First-principles data

| Compound | Symmetry | System | Theory | Remark | Result | experimental value |
|---|---|---|---|---|---|---|
| Si adsorbed on free-standing single-layer 2H-WSe₂ | - | - | rev-vdW-DF2 | such values missed their lab check | transition level above valence band (0/-1) 1.79 eV; transition level below conduction band (0/-1) -0.19 eV; transition level relative to the vacuum level (0/-1) -3.52 eV | - |
| diamond (C) | - | Be_{C}, net spin 3 μB at charge +1 and 2 μB at charge 0 | HISS | the spin is unsure; this method missed its lab check | transition level above valence band (+1/0) 0.24 eV; transition level below conduction band (+1/0) 5.78 eV | - |
| AlSb | F-43m | interstitial W | G0W0 from r2SCAN + r2SCAN+rVV10 relaxation energies | a lower state may be missing; spin-orbit coupling matters here, and is left out; less sure for a partly filled d or f shell; not converged with the cell's size; not checked against measurements | transition level above valence band (+1/0) 0.69 eV | - |
| zinc-blende InP | F-43m | O on P's site, in its lowest form at each charge | HSE | - | transition level above valence band (+1/0) 1.13 eV; pressure coefficient of the transition level's height above the valence band (+1/0) 3 meV/GPa; pressure coefficient of the transition level's depth below the conduction band (+1/0) 85 meV/GPa | - |
| 4H-SiC | - | W_{C}, on the 2b site with 4 Si neighbours at a mean 1.88 Å | G0W0 from r2SCAN + r2SCAN relaxation energies | spin-orbit coupling matters here, and is left out; less sure for a partly filled d or f shell; an unsure finite-size correction; the host's gap may be too narrow; not converged with the cell's size; not checked against measurements | transition level above valence band (+3/+2) 0.71 eV | - |
| theta-Al₂O₃ | - | Va_{O}–Va_{Al} complex, in its lowest form at each charge | r²SCAN | not checked against measurements | transition level above valence band (0/-1) 0.89 eV; pressure coefficient of the transition level's height above the valence band (0/-1) 7 meV/GPa; pressure coefficient of the transition level's depth below the conduction band (0/-1) 38 meV/GPa | - |
| adsorbed In atom (In_ad) on free-standing monolayer 1T-SnS₂ | - | - | dielectric-dependent range-separated hybrid r2SCAN | depends on the cell's size; such values missed their lab check | transition level above valence band (0/-1) 3.28 eV; transition level below conduction band (0/-1) 0.30 eV; transition level relative to the vacuum level (0/-1) -4.74 eV | - |
| monoclinic HfO₂ | #14 | Cᵢ, net spin 1 μB at charge -3 and 0 μB at charge -4, in a metastable form at charge -4 | HSE | one charge is never the lowest (negative U); the same atoms are lower as another defect | transition level above valence band (-3/-4) 4.43 eV; transition level below conduction band (-3/-4) 1.29 eV | - |
| freestanding 2H-WS₂ (monolayer, 4% biaxial tensile strain) with one adsorbed Ti atom | - | - | dielectric-dependent range-separated hybrid r2SCAN | such values missed their lab check | transition level above valence band (+2/+1) 0.17 eV; transition level below conduction band (+2/+1) 1.74 eV; transition level relative to the vacuum level (+2/+1) -6.00 eV; transition level above valence band (+1/0) 0.80 eV; transition level below conduction band (+1/0) 1.11 eV; transition level relative to the vacuum level (+1/0) -5.37 eV | - |
| α-quartz SiO₂ | #154 | Va_{Si}, net spin 0 μB at charge 0 and 1 μB at charge -1, in a metastable form at charge 0 | r²SCAN | may be a broken-symmetry spin state; one charge is never the lowest (negative U); this method missed its lab check | transition level above valence band (0/-1) 2.32 eV; transition level below conduction band (0/-1) 4.29 eV | - |
| beta-Si₃N₄ | #176 | O_{N}–C_{Si} complex, in its lowest form at each charge | HSE | its two charges lie on unlike sites or axes; not checked against measurements | transition level above valence band (0/-1) 3.86 eV; pressure coefficient of the transition level's height above the valence band (0/-1) 12 meV/GPa; pressure coefficient of the transition level's depth below the conduction band (0/-1) 2 meV/GPa | - |
| zincblende GaP | #216 | Fe_{Ga} | DD-RSH-CAM | less sure for a partly filled d or f shell; this method missed its lab check | transition level above valence band (0/-1) 0.86 eV; transition level below conduction band (0/-1) 1.45 eV | GaP (F-43m): defect level above the valence band 700 meV (for Fe, deep acceptor, Fe3+ (d5)), defect level below the conduction band 0.26 eV (for Fe, acceptor, one of two levels) |
| zincblende CdS | - | Crᵢ | HSE | a lower state may be missing; less sure for a partly filled d or f shell; a charge may not be stable; this method missed its lab check | transition level above valence band (+3/+2) 0.01 eV; transition level below conduction band (+3/+2) 2.10 eV | - |
| alpha-quartz GeO2 | P3121 | As on O's site | G0W0 from r2SCAN + r2SCAN relaxation energies | the host's gap may be too narrow; not converged with the cell's size; not checked against measurements | transition level above valence band (0/-1) 5.12 eV | - |
| extra Ca atom in amorphous SiOₓ with x = 1.5 | - | mean over cells' lowest sites | r²SCAN | not checked against measurements; the glass is a bond-switching model | transition level above valence band (+2/+1) 1.50 eV | - |
| B-Ta₂O₅ | - | Mn_{Ta} | r2SCAN with HSE06 band edges | less sure for a partly filled d or f shell; the host's gap is unsure; this method missed its lab check | transition level above valence band (+1/0) 0.82 eV; transition level below conduction band (+1/0) 3.92 eV; transition level above valence band (0/-1) 1.22 eV; transition level below conduction band (0/-1) 3.52 eV; transition level above valence band (-1/-2) 2.89 eV; transition level below conduction band (-1/-2) 1.85 eV | - |
| ScAl₇N₈ | #8 | Re_{Sc}, an ordered alloy | r2SCAN with HSE06 band edges | spin-orbit coupling matters here, and is left out; less sure for a partly filled d or f shell; a charge may not be stable; the host's gap may be too narrow | transition level above valence band (0/-1) 4.54 eV; transition level below conduction band (0/-1) 0.81 eV; transition level above valence band (-1/-2) 4.77 eV; transition level below conduction band (-1/-2) 0.58 eV | - |
| HfZrO₄ | #4 | As_{Hf}, an ordered alloy | DD-RSH-CAM | this method missed its lab check | transition level above valence band (+1/-1) 3.28 eV; transition level below conduction band (+1/-1) 3.46 eV | - |
| extra Co atom in organosilicate low-k glass (SiCOH) with one methyl group bonded to each Si | - | mean over cells' lowest sites | PBEsol on r2SCAN geometries | not checked against measurements; the glass is a bond-switching model | transition level above valence band (+2/+1) 0.73 eV | - |
| ferroelectric orthorhombic ZrO₂ | - | Au_{Zr} | HSE | spin-orbit coupling matters here, and is left out; less sure for a partly filled d or f shell; a charge may not be stable; the host's gap may be too narrow | transition level above valence band (+1/0) 1.41 eV; transition level below conduction band (+1/0) 4.11 eV; transition level above valence band (0/-1) 1.46 eV; transition level below conduction band (0/-1) 4.07 eV | - |
| B4C | Cm | interstitial Cr | r2SCAN with HSE06 band edges | a lower state may be missing; less sure for a partly filled d or f shell; an unsure finite-size correction; the host's gap may be too narrow | transition level above valence band (+2/+1) 1.21 eV; transition level below conduction band (+2/+1) 2.59 eV | - |
| CuAu-ordered GaAlAs₂ | - | W_{Ga}, an ordered alloy | HSE | spin-orbit coupling matters here, and is left out; less sure for a partly filled d or f shell; a charge may not be stable | transition level above valence band (0/-1) 1.75 eV; transition level below conduction band (0/-1) 0.10 eV | - |
| WO₃ | #14 | Nᵢ | r2SCAN with HSE06 band edges | a lower state may be missing; the host's gap is unsure | transition level above valence band (+3/+1) 2.12 eV; transition level below conduction band (+3/+1) 0.99 eV; transition level above valence band (+1/0) 2.44 eV; transition level below conduction band (+1/0) 0.66 eV | - |
| diamond cubic Si | Fd-3m | interstitial Ti, in its lowest form at each charge | r²SCAN | - | transition level above valence band (+1/0) 0.70 eV; pressure coefficient of the transition level's height above the valence band (+1/0) -20 meV/GPa; pressure coefficient of the transition level's depth below the conduction band (+1/0) 2 meV/GPa | Si (Fd-3m): defect level above the valence band 0.89 eV (for Ti, donor (0/+), interstitial) |
| additional indium atom in the amorphous SiO₂ matrix | - | mean over cells' lowest sites | HSE06 on r2SCAN geometries | not checked against measurements; a learned potential made the glass | transition level above valence band (+3/+1) 0.87 eV; transition level above valence band (+1/0) 5.80 eV | - |
| BN | #216 | Fe_{B}, in its lowest form at each charge | r²SCAN | not checked against measurements | transition level above valence band (+1/0) 1.57 eV; pressure coefficient of the transition level's height above the valence band (+1/0) 16 meV/GPa; pressure coefficient of the transition level's depth below the conduction band (+1/0) -12 meV/GPa | - |
| interstitial O in amorphous In-Zn-O with an In/Zn atomic ratio of 1/5 | - | at a site where it rests at charge 0 as a peroxide ion, with O bonded to In at 2.16 Å, In at 2.21 Å, and O bonded to Zn at 1.97 Å, Zn at 2.00 Å | HSE06 (relaxed in HSE06) | a learned potential made the glass; not checked against measurements, and a related check on crystals missed; one site in one model | transition level above valence band (0/-2) 1.22 eV | - |
| free-standing 1T-PtS₂ monolayer with Br at the S site | - | - | rev-vdW-DF2 | such values missed their lab check | transition level above valence band (+1/0) 0.91 eV; transition level below conduction band (+1/0) 0.85 eV; transition level relative to the vacuum level (+1/0) -5.65 eV; transition level above valence band (0/-1) 1.91 eV; transition level below conduction band (0/-1) -0.15 eV; transition level relative to the vacuum level (0/-1) -4.66 eV | - |
| V_Mo substitution paired with a neighbouring Se vacancy in unsupported monolayer 2H-MoSe₂ | - | - | dielectric-dependent range-separated hybrid r2SCAN | the defect holds the carrier little better than the perfect sheet does; such values missed their lab check | transition level above valence band (-1/-2) 2.47 eV; transition level below conduction band (-1/-2) -0.04 eV; transition level relative to the vacuum level (-1/-2) -3.51 eV | - |
| ZnInGaO₄ | #160 | Bi_{Ga} | HSE | spin-orbit coupling matters here, and is left out; the host's gap may be too narrow | transition level above valence band (+2/+1) 1.21 eV; transition level below conduction band (+2/+1) 1.83 eV; transition level above valence band (+1/0) 1.54 eV; transition level below conduction band (+1/0) 1.49 eV | - |
| cubic Y₂O₃ | #206 | Be_{Y}, on the 8a site with 6 O neighbours at a mean 2.28 Å | DD-RSH-CAM | the host's gap may be too wide; this method missed its lab check | transition level above valence band (+3/+2) 1.97 eV; transition level below conduction band (+3/+2) 5.11 eV; transition level above valence band (0/-1) 2.55 eV; transition level below conduction band (0/-1) 4.53 eV | - |
| Y₃Al₅O₁₂ garnet | - | Ruᵢ | r2SCAN with HSE06 band edges | a lower state may be missing; less sure for a partly filled d or f shell; an unsure finite-size correction; the host's gap may be too narrow | transition level above valence band (+5/+4) 0.92 eV; transition level below conduction band (+5/+4) 5.34 eV; transition level above valence band (+4/+3) 1.44 eV; transition level below conduction band (+4/+3) 4.81 eV; transition level above valence band (+3/+2) 2.54 eV; transition level below conduction band (+3/+2) 3.71 eV | - |